DFT results

Crystal; Symmetry; Theory; Nearest neighbours (Zn–Zn) [Å]; Nearest neighbours (Zn–Al) [Å]; Nearest neighbours (Sr–Zn) [Å]
Sr3Zn8Al3; Immm; r²SCAN; 2.60; 2.63; 3.15